Relaxed structures from a DFT study of an O vacancy near the interface of GeO2 on Ge(110)

They can include metastable forms and reference structures, such as a clean host or a free molecule. Learned potentials proposed many of the starting structures, and made any amorphous part.

A periodic cell (Ge127H4O70, charge -2), relaxed in r2SCAN:
201
Lattice="11.3532 0 0 0 12.0419 0 -0.2367 0.3268 27.2834" pbc="T T T"
Ge 2.798 2.114 0.658
Ge 8.474 6.124 0.708
Ge 2.631 6.162 0.747
Ge 1.346 0.155 0.835
Ge 2.654 10.084 0.788
Ge 8.405 10.12 0.766
Ge 7.083 0.127 0.883
Ge 8.659 1.95 0.917
Ge 7.248 3.986 0.877
Ge 1.325 4.075 0.85
Ge 1.193 8.134 1.019
Ge 7.059 8.116 1.006
Ge 4.255 2.136 2.684
Ge 4.244 6.105 2.704
Ge 5.589 0.077 2.802
Ge 5.734 4.101 2.832
Ge 9.881 6.109 2.785
Ge 4.169 10.107 2.793
Ge 9.819 10.153 2.808
Ge 0.006 0.048 2.894
Ge 10.002 2.09 2.923
Ge 0.001 4.126 2.906
Ge 5.636 8.117 2.958
Ge 11.232 8.146 3.022
Ge 2.844 2.103 4.75
Ge 7.019 0.1 4.817
Ge 8.475 2.093 4.847
Ge 2.858 6.099 4.786
Ge 8.48 6.112 4.831
Ge 8.458 10.148 4.845
Ge 1.432 0.081 4.873
Ge 1.43 4.114 4.877
Ge 7.061 4.113 4.895
Ge 1.407 8.1 4.921
Ge 7.057 8.125 4.939
Ge 2.825 10.106 4.853
Ge 5.641 0.098 6.838
Ge 4.218 2.114 6.82
Ge 9.912 2.103 6.845
Ge 4.244 6.116 6.85
Ge 9.915 10.132 6.839
Ge -0.009 0.095 6.869
Ge -0.013 4.109 6.871
Ge 5.66 4.102 6.913
Ge 9.909 6.113 6.856
Ge -0.017 8.111 6.911
Ge 4.245 10.112 6.861
Ge 5.671 8.104 6.95
Ge 2.806 2.107 8.847
Ge 7.093 12.14 8.813
Ge 8.51 2.106 8.851
Ge 1.383 4.124 8.898
Ge 7.085 4.116 8.935
Ge 2.833 6.103 8.873
Ge 8.519 6.113 8.894
Ge 1.398 8.104 8.913
Ge 7.096 8.116 8.95
Ge 2.811 10.117 8.858
Ge 8.518 10.119 8.864
Ge 1.392 12.138 8.887
Ge 9.937 2.137 10.846
Ge 4.28 10.092 10.82
Ge 5.652 12.127 10.785
Ge 4.242 2.108 10.851
Ge -0.018 4.145 10.923
Ge 4.249 6.108 10.908
Ge 0.018 8.109 10.946
Ge 9.935 10.105 10.877
Ge -0.016 12.133 10.909
Ge 5.667 4.101 10.968
Ge 9.874 6.139 10.956
Ge 5.693 8.096 10.991
Ge 7.168 12.13 12.689
Ge 8.492 2.123 12.806
Ge 2.828 2.099 12.856
Ge 1.396 4.104 12.945
Ge 2.876 6.1 12.947
Ge 1.503 8.137 12.924
Ge 2.964 10.132 12.857
Ge 8.509 10.077 12.868
Ge 1.49 12.087 12.858
Ge 8.391 6.15 12.964
Ge 7.001 4.111 13.074
Ge 6.973 8.175 13.142
Ge 5.832 0.255 14.665
Ge 9.943 1.897 14.738
Ge 0.017 11.976 14.793
Ge 4.231 2.088 14.86
Ge 11.188 4.013 14.863
Ge 9.909 6.093 14.864
Ge -0.001 8.061 14.855
Ge 9.924 10.035 14.854
Ge 4.375 10.343 14.868
Ge 4.2 6.256 15.047
Ge 5.538 4.162 15.177
Ge 5.597 8.265 15.353
O 7.019 0.36 16.037
H 9.049 10.052 16.113
O 3.148 10.68 16.119
O 3.145 1.626 16.215
O 0.742 4.176 16.404
O 2.991 6.157 16.37
O 8.959 6.28 16.38
O 0.788 11.997 16.407
Ge 8.452 1.284 16.536
O 0.8 8.112 16.457
Ge 2.489 12.149 16.781
O 6.079 8.301 17.098
Ge 2.038 7.26 17.32
H 6.318 11.575 17.253
O 7.99 2.756 17.377
Ge 6.631 3.863 17.405
O 11.014 2.006 17.736
O 5.615 11.123 17.77
O 9.028 12.231 17.827
Ge 0.106 3.67 17.946
Ge 8.958 5.829 18.067
O 2.998 8.495 18.087
O 7.325 5.228 18.311
Ge 6.028 9.547 18.349
O 5.481 3.094 18.533
O 10.138 4.635 18.531
O 2.682 12.214 18.51
O 1.307 6.332 18.611
Ge 10.295 0.846 18.83
O 1.409 3.595 19.099
O 9.313 7.181 19.138
O 7.629 9.48 19.069
O 3.828 5.202 19.383
O -0.007 11.631 19.431
Ge 2.093 5.112 19.6
O 4.962 9.338 19.725
Ge 3.289 8.911 19.757
Ge 1.693 11.698 19.844
Ge 4.828 3.87 19.939
Ge 8.172 8.146 20.041
O 9.75 1.827 20.16
O 6.835 7.093 20.436
O 2.169 10.104 20.364
O 3.688 2.959 20.887
O 3.157 7.611 20.907
O 6.126 4.339 21.003
O 1.903 0.773 21.164
O 7.512 0.614 21.292
O 1.59 5.348 21.25
O 8.768 8.84 21.546
O 4.644 0.38 21.638
Ge 6.626 5.869 21.64
Ge 8.931 1.562 21.659
Ge 3.338 1.526 21.801
Ge 2 6.875 21.971
O 8.481 3.122 22.22
O 0.539 7.817 22.159
O 6.281 10.31 22.247
Ge 6.216 12.061 22.3
O 5.31 6.489 22.617
O 8.036 5.702 22.681
O 10.054 0.922 22.826
Ge 7.726 9.482 22.815
O -0.012 10.481 22.925
O 2.897 1.888 23.451
Ge 8.572 4.252 23.521
O 2.702 6.478 23.517
Ge 0.223 8.87 23.509
O 8.547 10.743 23.673
Ge 10.122 11.474 23.699
O 6.383 0.753 23.884
O 7.215 8.241 23.912
O 10.188 4.501 24.134
Ge 5.715 7.358 24.063
O 4.569 3.901 24.336
O 10.124 8.366 24.384
O 4.424 8.448 24.548
Ge 3.059 3.085 24.714
O 1.556 8.753 24.665
O 7.446 3.801 24.783
O 1.743 4.251 24.752
Ge 2.036 7.075 25.004
H 3.989 12.287 24.961
O 0.181 2.13 25.109
Ge 0.068 3.884 25.217
Ge 5.904 4.469 25.3
O 6.049 6.204 25.316
Ge 5.458 12.211 25.276
O 0.439 6.383 25.432
O 10.54 11.627 25.374
O 5.99 10.546 25.568
Ge 10.436 7.45 25.854
Ge 4.756 9.384 26.004
Ge 10.874 1.035 26.327
O 3.223 2.286 26.262
O 9.057 6.54 26.374
O 3.083 6.772 26.356
O 3.374 10.297 26.549
O 5.956 1.024 26.706
O 9.333 1.81 26.723
H 9.026 10.42 26.79
O 11.112 4.225 26.916
O 5.678 4.07 26.972
O 10.94 8.536 27.124
O 5.412 8.302 27.178

A periodic cell (Ge127H4O70, charge -2), relaxed in r2SCAN:
201
Lattice="11.3532 0 0 0 12.0419 0 -0.2367 0.3268 27.2834" pbc="T T T"
Ge 2.803 2.092 0.68
Ge 8.472 6.103 0.73
Ge 1.347 0.129 0.818
Ge 2.645 6.146 0.764
Ge 2.665 10.069 0.776
Ge 8.429 10.106 0.756
Ge 7.106 0.109 0.886
Ge 8.674 1.939 0.919
Ge 7.255 3.963 0.903
Ge 1.345 4.054 0.877
Ge 1.21 8.115 1.025
Ge 7.069 8.104 0.983
Ge 4.28 2.098 2.699
Ge 4.265 6.081 2.711
Ge 5.616 0.047 2.807
Ge 9.897 6.085 2.797
Ge 4.186 10.083 2.78
Ge 9.847 10.127 2.801
Ge 0.019 0.034 2.887
Ge 10.017 2.072 2.924
Ge 0.016 4.106 2.926
Ge 5.742 4.077 2.851
Ge 5.658 8.099 2.937
Ge 11.254 8.122 3.031
Ge 7.051 0.068 4.818
Ge 2.862 2.082 4.755
Ge 8.495 2.071 4.847
Ge 2.88 6.082 4.791
Ge 8.501 6.086 4.835
Ge 2.846 10.087 4.842
Ge 8.49 10.124 4.836
Ge 1.456 4.091 4.885
Ge 7.082 4.085 4.905
Ge 1.43 8.08 4.928
Ge 7.087 8.099 4.904
Ge 1.454 12.097 4.863
Ge 4.253 2.08 6.815
Ge 9.936 2.078 6.838
Ge 4.274 6.091 6.843
Ge 9.941 6.077 6.846
Ge 4.267 10.09 6.848
Ge 9.947 10.108 6.827
Ge 5.673 12.115 6.836
Ge 0.015 4.081 6.87
Ge 5.687 4.081 6.92
Ge 0.005 8.086 6.913
Ge 5.696 8.092 6.891
Ge 0.013 12.12 6.854
Ge 2.837 2.084 8.838
Ge 2.831 10.101 8.846
Ge 8.546 10.095 8.842
Ge 7.126 12.11 8.814
Ge 8.547 2.08 8.855
Ge 1.425 4.098 8.883
Ge 7.118 4.082 8.941
Ge 2.864 6.084 8.867
Ge 8.551 6.086 8.879
Ge 1.427 8.077 8.91
Ge 7.131 8.082 8.855
Ge 1.421 12.114 8.867
Ge 4.278 2.077 10.84
Ge 9.991 2.111 10.843
Ge 4.311 10.048 10.794
Ge 5.676 12.092 10.778
Ge 0.036 4.126 10.913
Ge 4.295 6.107 10.886
Ge 9.908 6.101 10.946
Ge 0.037 8.091 10.937
Ge 5.764 8.086 10.86
Ge 9.961 10.085 10.858
Ge 0.028 12.098 10.896
Ge 5.689 4.086 10.964
Ge 7.199 12.088 12.677
Ge 8.505 2.096 12.779
Ge 8.474 9.985 12.796
Ge 1.567 12.025 12.829
Ge 2.862 2.065 12.853
Ge 1.477 4.107 12.928
Ge 8.347 6.194 12.89
Ge 1.556 8.119 12.899
Ge 3.072 10.079 12.896
Ge 2.966 6.117 12.976
Ge 7.03 4.093 13.068
Ge 6.821 8.148 13.075
Ge 9.987 1.877 14.695
Ge 0.054 11.948 14.739
Ge 5.843 12.165 14.658
Ge 11.199 4.026 14.802
Ge 9.908 6.105 14.776
Ge 0.024 8.062 14.818
Ge 9.93 10.019 14.767
Ge 4.294 1.999 14.856
Ge 4.522 10.095 14.961
Ge 5.471 4.181 15.126
Ge 4.364 6.461 15.071
Ge 6.07 8.21 15.821
O 7.05 0.306 16.011
H 9.088 10.073 16.046
O 3.179 10.607 16.059
O 3.199 1.544 16.211
O 0.75 4.219 16.344
O 8.984 6.283 16.311
O 3.074 6.37 16.343
O 0.769 8.119 16.442
O 0.82 11.977 16.354
Ge 8.457 1.276 16.472
Ge 2.528 12.056 16.755
O 8.01 2.772 17.284
Ge 6.635 3.863 17.319
Ge 2.066 7.38 17.33
H 6.348 11.552 17.346
O 5.589 8.248 17.612
O 11.009 2.069 17.714
O 9.029 0.231 17.803
O 5.589 11.193 17.848
Ge 0.126 3.732 17.896
Ge 8.954 5.858 18.002
O 7.331 5.232 18.232
O 2.776 8.704 18.217
O 5.513 3.1 18.49
O 10.175 4.718 18.503
O 2.657 12.086 18.499
O 1.369 6.356 18.577
Ge 5.841 9.65 18.605
Ge 10.257 0.94 18.813
O 1.448 3.628 19.029
O 9.23 7.257 19.044
O 7.495 9.566 19.22
O 3.884 5.221 19.385
O -0.07 11.737 19.466
Ge 2.145 5.132 19.553
Ge 4.883 3.874 19.904
Ge 3.134 9.026 19.888
Ge 1.631 11.743 19.861
Ge 8.12 8.169 20.035
O 4.745 9.646 19.968
O 9.666 1.92 20.133
O 6.81 7.099 20.475
O 1.977 10.168 20.526
O 3.759 2.976 20.888
O 6.196 4.32 20.965
O 3.114 7.656 20.966
O 1.902 0.879 21.122
O 1.622 5.316 21.212
O 7.508 0.589 21.294
Ge 8.925 1.547 21.649
Ge 6.647 5.841 21.648
O 8.771 8.803 21.555
O 4.63 0.374 21.694
Ge 3.352 1.558 21.795
Ge 1.984 6.825 21.983
O 0.495 7.715 22.211
O 8.441 3.04 22.343
O 6.287 10.302 22.29
Ge 6.216 12.053 22.313
O 5.321 6.412 22.647
O 10.105 0.847 22.726
O 8.058 5.672 22.691
Ge 7.736 9.462 22.82
O 0.012 10.422 22.951
O 2.894 1.914 23.451
O 2.697 6.415 23.527
Ge 0.215 8.809 23.533
Ge 8.581 4.241 23.566
O 8.573 10.704 23.695
Ge 10.142 11.444 23.673
O 6.415 0.742 23.901
O 7.213 8.219 23.915
Ge 5.717 7.333 24.062
O 10.204 4.511 24.16
O 4.595 3.871 24.376
O 10.118 8.319 24.42
O 4.42 8.422 24.543
Ge 3.076 3.069 24.742
O 1.547 8.682 24.695
O 1.776 4.25 24.83
O 7.476 3.833 24.862
Ge 2.041 7.006 25.017
H 4.007 12.295 24.965
O 0.18 2.149 25.102
Ge 0.082 3.905 25.249
Ge 5.913 4.475 25.339
O 10.555 11.638 25.349
Ge 5.476 12.205 25.278
O 6.037 6.21 25.351
O 0.442 6.326 25.476
O 5.991 10.535 25.573
Ge 10.441 7.405 25.881
Ge 4.753 9.372 25.987
Ge 10.882 1.038 26.306
O 3.234 2.258 26.292
O 9.076 6.481 26.413
O 3.095 6.723 26.374
O 3.364 10.277 26.53
O 5.962 1.005 26.724
O 9.338 1.795 26.725
H 9.06 10.406 26.788
O 5.672 4.073 27.011
O -0.231 4.19 26.962
O 5.399 8.311 27.188
O 10.94 8.496 27.152

A periodic cell (Ge127H4O70, charge +2), relaxed in r2SCAN:
201
Lattice="11.3532 0 0 0 12.0419 0 -0.2367 0.3268 27.2834" pbc="T T T"
Ge 2.787 2.119 0.674
Ge 8.47 6.143 0.714
Ge 1.332 0.158 0.82
Ge 2.629 6.186 0.764
Ge 2.654 10.096 0.776
Ge 8.41 10.144 0.775
Ge 7.086 0.154 0.887
Ge 8.663 1.977 0.929
Ge 7.242 4.008 0.883
Ge 1.33 4.093 0.872
Ge 7.058 8.142 1.017
Ge 1.182 8.156 1.024
Ge 4.263 2.143 2.696
Ge 4.246 6.13 2.721
Ge 5.599 0.076 2.814
Ge 5.734 4.111 2.846
Ge 9.877 6.131 2.806
Ge 4.168 10.119 2.79
Ge 9.824 10.167 2.819
Ge 0.008 0.061 2.889
Ge 10.007 2.115 2.937
Ge 0.009 4.141 2.932
Ge 5.653 8.129 2.991
Ge 11.241 8.152 3.044
Ge 7.031 0.111 4.818
Ge 2.848 2.111 4.751
Ge 2.868 6.117 4.804
Ge 2.833 10.109 4.849
Ge 1.431 0.097 4.873
Ge 8.49 2.097 4.855
Ge 1.433 4.142 4.9
Ge 7.058 4.124 4.911
Ge 8.49 6.109 4.853
Ge 1.402 8.124 4.944
Ge 8.476 10.148 4.867
Ge 7.064 8.139 4.975
Ge 5.657 0.098 6.841
Ge 4.224 2.121 6.817
Ge 0.002 0.094 6.875
Ge 9.919 2.119 6.854
Ge 0.002 4.111 6.892
Ge 5.664 4.105 6.929
Ge 4.247 6.136 6.863
Ge 9.906 6.126 6.878
Ge -0.012 8.11 6.937
Ge 4.241 10.137 6.86
Ge 9.916 10.144 6.861
Ge 5.676 8.117 6.987
Ge 7.096 0.114 8.821
Ge 2.819 2.102 8.843
Ge 8.527 2.104 8.861
Ge 1.401 4.139 8.909
Ge 2.845 6.114 8.886
Ge 8.519 6.106 8.915
Ge 1.393 8.121 8.938
Ge 2.82 10.114 8.863
Ge 8.521 10.122 8.892
Ge 1.394 12.147 8.894
Ge 7.081 4.119 8.957
Ge 7.089 8.13 8.997
Ge 4.243 2.113 10.85
Ge 4.269 10.119 10.833
Ge 5.667 12.123 10.797
Ge 9.947 2.147 10.853
Ge 0.007 4.137 10.932
Ge 4.248 6.114 10.92
Ge 9.925 10.121 10.903
Ge -0.006 12.129 10.92
Ge 5.673 4.094 10.989
Ge 9.879 6.138 10.97
Ge 0.013 8.113 10.973
Ge 5.684 8.104 11.033
Ge 7.175 12.145 12.699
Ge 8.512 2.123 12.818
Ge 2.834 2.09 12.851
Ge 2.849 6.098 12.931
Ge 1.497 8.155 12.942
Ge 2.973 10.132 12.877
Ge 8.515 10.081 12.909
Ge 1.487 12.09 12.868
Ge 1.399 4.101 12.958
Ge 8.4 6.127 12.973
Ge 6.995 4.103 13.097
Ge 6.993 8.164 13.153
Ge 5.858 0.286 14.689
Ge 9.943 1.907 14.761
Ge 0.018 11.987 14.808
Ge 4.229 2.098 14.866
Ge 11.203 4.007 14.889
Ge 9.925 6.093 14.876
Ge 0.002 8.069 14.883
Ge 9.93 10.049 14.89
Ge 4.385 10.388 14.91
Ge 4.16 6.207 15.025
Ge 5.542 4.157 15.205
Ge 5.509 8.244 15.285
O 3.061 10.719 16.034
O 7.023 0.417 16.053
O 3.131 1.647 16.195
H 9.064 10.07 16.152
O 2.932 6.17 16.306
O 0.744 4.181 16.415
O 8.96 6.276 16.36
O 0.769 12.043 16.415
O 0.792 8.121 16.471
Ge 8.47 1.31 16.578
Ge 2.472 12.178 16.794
O 6.091 8.158 16.97
H 6.317 11.468 17.207
Ge 2.027 7.255 17.336
O 8.014 2.806 17.363
Ge 6.632 3.874 17.44
O 5.566 10.896 17.47
O 10.989 2.023 17.727
O 9.038 12.246 17.844
Ge 0.102 3.677 17.969
Ge 8.959 5.845 18.064
O 3.017 8.483 18.065
Ge 6.028 9.407 18.243
O 7.309 5.274 18.276
O 5.479 3.105 18.538
O 10.12 4.638 18.514
O 2.719 12.227 18.505
O 1.303 6.312 18.606
Ge 10.319 0.855 18.854
O 7.632 9.41 18.93
O 1.4 3.595 19.119
O 9.333 7.189 19.123
O 3.826 5.204 19.361
O 0.039 11.642 19.409
Ge 2.097 5.109 19.621
O 5.003 9.274 19.648
Ge 3.314 8.9 19.745
Ge 1.732 11.715 19.857
Ge 4.829 3.89 19.956
Ge 8.182 8.157 20.016
O 9.776 1.838 20.176
O 6.857 7.101 20.434
O 2.231 10.121 20.352
O 3.681 3 20.912
O 3.179 7.61 20.901
O 6.154 4.356 20.983
O 1.925 0.792 21.172
O 7.536 0.648 21.313
O 1.603 5.363 21.268
O 8.759 8.914 21.49
Ge 6.644 5.881 21.644
O 4.666 0.441 21.663
Ge 8.96 1.588 21.682
Ge 3.343 1.562 21.83
Ge 2.026 6.889 21.985
O 8.522 3.152 22.241
O 0.578 7.845 22.185
O 6.276 10.351 22.247
Ge 6.235 12.103 22.317
O 5.319 6.489 22.622
O 8.042 5.726 22.701
O 10.079 0.937 22.847
Ge 7.723 9.512 22.787
O 0.025 10.498 22.973
O 2.886 1.916 23.482
Ge 8.592 4.283 23.539
O 2.719 6.481 23.54
Ge 0.253 8.883 23.54
O 8.563 10.739 23.676
Ge 10.129 11.482 23.704
O 6.417 0.762 23.919
O 7.224 8.264 23.885
Ge 5.734 7.374 24.055
O 10.197 4.559 24.181
O 4.586 3.902 24.369
O 10.146 8.361 24.402
O 4.44 8.454 24.574
Ge 3.072 3.103 24.745
O 1.559 8.742 24.731
O 7.471 3.835 24.815
O 1.772 4.284 24.841
Ge 2.052 7.063 25.028
H 4.005 12.297 24.979
O 0.189 2.175 25.131
Ge 0.078 3.933 25.248
Ge 5.924 4.502 25.305
O 6.055 6.238 25.336
Ge 5.475 12.22 25.288
O 10.513 11.651 25.395
O 0.46 6.377 25.509
O 6.006 10.561 25.633
Ge 10.447 7.454 25.867
Ge 4.761 9.396 26.017
Ge 10.864 1.065 26.311
O 3.235 2.303 26.309
O 9.072 6.543 26.412
O 3.097 6.783 26.401
O 3.37 10.311 26.557
O 5.946 1.039 26.737
O 9.334 1.84 26.753
H 9.067 10.455 26.826
O 5.685 4.1 26.987
O 11.114 4.227 26.967
O 10.91 8.533 27.171
O 5.368 8.352 27.263

A periodic cell (Ge127H4O70, charge -2), relaxed in r2SCAN:
201
Lattice="11.3532 0 0 0 12.0419 0 -0.2367 0.3268 27.2834" pbc="T T T"
Ge 2.807 2.09 0.669
Ge 8.498 6.119 0.748
Ge 1.352 0.121 0.807
Ge 2.657 6.141 0.782
Ge 2.687 10.065 0.777
Ge 8.432 10.113 0.77
Ge 7.11 0.12 0.887
Ge 8.67 1.956 0.921
Ge 7.259 3.991 0.905
Ge 1.349 4.052 0.878
Ge 1.23 8.116 1.045
Ge 7.077 8.106 0.982
Ge 4.274 2.103 2.704
Ge 4.264 6.082 2.733
Ge 5.614 0.054 2.811
Ge 9.909 6.091 2.823
Ge 4.187 10.088 2.794
Ge 9.847 10.135 2.816
Ge 0.022 0.041 2.885
Ge 10.011 2.078 2.93
Ge 0.019 4.106 2.93
Ge 5.744 4.08 2.859
Ge 5.656 8.101 2.925
Ge 11.261 8.131 3.048
Ge 7.04 0.07 4.832
Ge 2.857 2.085 4.769
Ge 2.87 6.084 4.813
Ge 1.445 0.06 4.872
Ge 8.49 2.07 4.86
Ge 1.446 4.092 4.898
Ge 7.078 4.088 4.917
Ge 8.497 6.092 4.86
Ge 7.08 8.105 4.892
Ge 2.84 10.092 4.86
Ge 8.484 10.128 4.851
Ge 1.423 8.085 4.955
Ge 4.241 2.086 6.835
Ge 9.922 2.076 6.857
Ge -0.002 4.083 6.885
Ge 5.676 4.088 6.932
Ge 4.262 6.101 6.863
Ge 9.923 6.081 6.892
Ge -0.012 8.091 6.94
Ge 5.69 8.096 6.873
Ge 4.255 10.089 6.87
Ge 9.928 10.112 6.855
Ge 0.003 12.118 6.871
Ge 5.659 12.117 6.857
Ge 7.102 12.103 8.846
Ge 2.815 2.087 8.858
Ge 8.525 2.077 8.874
Ge 1.402 4.107 8.902
Ge 2.847 6.091 8.895
Ge 8.517 6.109 8.929
Ge 1.405 8.078 8.942
Ge 7.064 8.081 8.865
Ge 2.83 10.089 8.889
Ge 8.509 10.075 8.864
Ge 1.414 12.105 8.886
Ge 7.104 4.088 8.954
Ge 4.329 9.983 10.824
Ge 5.633 12.076 10.81
Ge 4.258 2.082 10.859
Ge 9.971 2.11 10.861
Ge -0.005 4.141 10.929
Ge 4.304 6.154 10.896
Ge 9.92 10.076 10.89
Ge 0.001 12.085 10.907
Ge 5.655 4.101 10.964
Ge 9.852 6.109 11.039
Ge -0.003 8.085 10.967
Ge 5.869 8.069 10.984
Ge 7.193 12.086 12.684
Ge 2.806 2.069 12.85
Ge 8.483 2.103 12.796
Ge 1.54 12.016 12.845
Ge 1.418 4.114 12.947
Ge 2.896 6.127 12.947
Ge 3.013 10.04 12.894
Ge 8.473 9.996 12.866
Ge 7.012 4.104 13.046
Ge 1.453 8.102 12.973
Ge 8.328 6.205 13.058
Ge 6.875 8.18 13.423
Ge 5.857 0.178 14.672
Ge 9.982 1.912 14.698
Ge 4.235 1.997 14.837
Ge 9.908 10.072 14.842
Ge 0.04 11.978 14.757
Ge 11.172 4.088 14.859
Ge -0.089 8.051 14.923
Ge 4.426 10.24 14.955
Ge 5.475 4.11 15.083
Ge 9.777 6.105 15.086
Ge 4.197 6.254 15.086
O 7.237 8.124 15.367
Ge 5.536 8.199 15.833
O 3.075 10.687 16.047
O 7.005 0.394 16.058
H 9.086 10.192 16.124
O 3.207 1.601 16.257
O 0.815 4.155 16.352
O 2.934 6.256 16.379
O 0.773 12.076 16.39
Ge 8.466 1.307 16.487
O 0.742 8.15 16.504
Ge 2.474 12.139 16.786
Ge 6.676 3.923 17.219
O 8.043 2.832 17.258
H 6.315 11.52 17.309
Ge 2.002 7.338 17.372
Ge 9.072 5.991 17.553
O 5.577 8.156 17.613
O 10.975 2.101 17.724
O 5.529 11.066 17.68
O 8.993 0.275 17.847
O 7.399 5.434 17.795
Ge 0.096 3.765 17.895
O 2.826 8.642 18.189
O 5.578 3.226 18.442
O 10.127 4.798 18.354
O 2.64 12.134 18.525
Ge 5.824 9.603 18.564
O 1.319 6.37 18.663
O 9.261 7.39 18.671
Ge 10.239 0.985 18.838
O 1.37 3.641 19.087
O 7.465 9.555 19.163
O 3.845 5.224 19.384
O -0.089 11.782 19.5
Ge 2.112 5.122 19.603
Ge 8.191 8.121 19.838
Ge 4.89 3.903 19.877
Ge 3.119 9.012 19.865
O 4.734 9.631 19.926
Ge 1.615 11.758 19.881
O 9.667 1.993 20.147
O 6.971 6.95 20.287
O 1.945 10.148 20.471
O 3.779 2.917 20.788
O 6.186 4.322 20.966
O 3.115 7.659 20.961
O 1.93 0.844 21.172
O 7.544 0.591 21.263
O 1.652 5.306 21.279
O 8.819 8.736 21.388
Ge 6.715 5.848 21.59
O 4.669 0.361 21.696
Ge 8.941 1.562 21.655
Ge 3.396 1.549 21.784
Ge 2.019 6.831 22.017
O 6.34 10.279 22.183
O 0.537 7.726 22.256
Ge 6.266 12.027 22.287
O 8.389 2.995 22.417
O 5.389 6.534 22.518
O 10.168 0.862 22.682
O 8.088 5.657 22.674
Ge 7.809 9.434 22.655
O 0.112 10.45 22.982
O 2.956 1.943 23.433
O 8.642 10.69 23.511
Ge 8.592 4.241 23.585
O 2.762 6.44 23.552
Ge 0.275 8.835 23.572
Ge 10.188 11.459 23.629
O 7.293 8.236 23.808
O 6.479 0.691 23.883
Ge 5.775 7.392 23.978
O 10.226 4.499 24.148
O 4.615 3.916 24.37
O 10.163 8.359 24.44
O 4.483 8.469 24.499
Ge 3.108 3.091 24.736
O 1.604 8.693 24.731
O 1.785 4.249 24.808
O 7.498 3.871 24.9
H 4.057 12.293 24.941
Ge 2.073 7.006 25.04
O 0.196 2.133 25.104
Ge 0.099 3.888 25.243
Ge 5.929 4.53 25.332
O 6.075 6.258 25.259
O 10.482 11.651 25.33
Ge 5.524 12.197 25.268
O 0.464 6.341 25.475
O 6.037 10.536 25.6
Ge 10.467 7.423 25.894
Ge 4.791 9.368 25.981
Ge 10.87 1.029 26.302
O 3.258 2.277 26.284
O 9.1 6.501 26.424
O 3.125 6.719 26.395
O 3.404 10.272 26.539
O 5.997 1.022 26.705
O 9.347 1.822 26.73
H 9.069 10.414 26.805
O -0.217 4.197 26.949
O 5.669 4.163 27.009
O 5.435 8.28 27.156
O 10.963 8.508 27.168
